Simulation summary

Cs2TaI4Br2 (space group C2/m) by DFT-HSE06 -> calculated smallest direct gap 1.34 eV
trigonal Li₃PrP₂ (lithium praseodymium phosphide) (space group P-3m1, No. 164) by DFT-HSE06 (remark: 4f levels left out) -> calculated smallest direct gap 1.36 eV
triclinic ordered Sr₀.₅Ca₀.₅AlSiN₃ (space group P1, No. 1) by DFT-HSE06 -> calculated smallest direct gap 4.63 eV, calculated band-gap energy (incl. SOC) 4.63 eV
orthorhombic AuOTeY (space group Cmme, No. 67) by DFT-HSE06 -> calculated smallest direct gap 1.25 eV, calculated band-gap energy (incl. SOC) 0.70 eV, calculated SOC-corrected minimum direct gap 1.04 eV
C5H5Cl2Ru (space group C2/c) by r2SCAN+rVV10 -> calculated smallest direct gap 1.15 eV
Sr2InSbTe5 (space group Cmc21) by DFT-HSE06 -> calculated smallest direct gap 1.46 eV, calculated band-gap energy (incl. SOC) 1.08 eV, calculated SOC-corrected minimum direct gap 1.30 eV
rhombohedral Li₂AgLaCl₆ (lithium silver lanthanum chloride) (space group R3, No. 146) by DFT-HSE06 -> calculated smallest direct gap 5.51 eV, calculated band-gap energy (incl. SOC) 5.32 eV, calculated SOC-corrected minimum direct gap 5.48 eV
orthorhombic BrCs₂I₃Pd (space group Amm2, No. 38) by r2SCAN+rVV10 -> calculated smallest direct gap 1.32 eV, calculated band-gap energy (incl. SOC) 1.14 eV
monoclinic Cs₂Hg₃I₈ (cesium mercury iodide) (space group Cm, No. 8) by DFT-HSE06 -> calculated smallest direct gap 2.61 eV, calculated band-gap energy (incl. SOC) 2.31 eV, calculated SOC-corrected minimum direct gap 2.31 eV
tetragonal Br₂Cs₂NpSe₂ (space group I4/mmm, No. 139) by DFT-HSE06 -> calculated smallest direct gap 1.24 eV
monoclinic Cs₃RuCl₆ (cesium ruthenium chloride) (space group C2/m, No. 12) by DFT-HSE06 -> calculated smallest direct gap 2.25 eV
SeO2 (space group Cc) by DFT-HSE06 -> calculated smallest direct gap 4.70 eV, calculated band-gap energy (incl. SOC) 4.38 eV
orthorhombic Na₂PdS₂ (sodium palladium sulfide) (space group Immm, No. 71) by DFT-HSE06 -> calculated smallest direct gap 2.35 eV, calculated band-gap energy (incl. SOC) 1.63 eV
triclinic Cl₈Ge₂MnNa (space group P-1, No. 2) by DFT-HSE06 -> calculated smallest direct gap 1.24 eV
orthorhombic La₃AlTe₆ (lanthanum aluminum telluride) (space group Cmc2₁, No. 36) by r2SCAN+rVV10 -> calculated smallest direct gap 1.57 eV, calculated band-gap energy (incl. SOC) 1.31 eV
orthorhombic Ba₄CoTaO₈ (barium cobalt tantalum oxide) (space group Cmmm, No. 65) by DFT-HSE06 -> calculated smallest direct gap 3.16 eV, calculated band-gap energy (incl. SOC) 3.08 eV
NbV3(PO4)6 (space group P1) by r2SCAN+U -> calculated smallest direct gap 0.74 eV
monoclinic Rb₂AcPuS₄ (rubidium actinium plutonium sulfide) (space group P2/m, No. 10) by DFT-HSE06 -> calculated smallest direct gap 2.48 eV
orthorhombic FrNiFeF₆ (francium nickel iron fluoride) (space group Imma, No. 74) by DFT-HSE06 -> calculated smallest direct gap 3.52 eV, calculated band-gap energy (incl. SOC) 3.38 eV
tetragonal C₂₉H₂₈O₄ (space group I-4, No. 82) by DFT-HSE06 -> calculated smallest direct gap 4.82 eV, calculated band-gap energy (incl. SOC) 4.82 eV
monoclinic Mn₂CrO₄ (manganese chromium oxide) (space group C2/c, No. 15) by GW (G₀W₀@r2SCAN) -> calculated smallest direct gap 2.11 eV, calculated band-gap energy (incl. SOC) 2.04 eV, quasiparticle weight at the valence band maximum 0.69, renormalisation factor Z at the conduction-band minimum 0.68
CsAgHBr3 (space group C2/m) by DFT-HSE06 -> calculated smallest direct gap 3.70 eV, calculated band-gap energy (incl. SOC) 3.58 eV
monoclinic C₄H₁₂Br₄PtS₂ (space group P2₁/c, No. 14) by DFT-HSE06 -> calculated smallest direct gap 2.85 eV, calculated band-gap energy (incl. SOC) 2.75 eV, calculated SOC-corrected minimum direct gap 2.77 eV
monoclinic CrF₂H₂ (space group C2/m, No. 12) by r2SCAN+U+rVV10 -> calculated smallest direct gap 2.78 eV